Simulation summary

crystal	symmetry	method	calculated band gap [eV]
Pt3Si2	Cmcm	HISS	0.00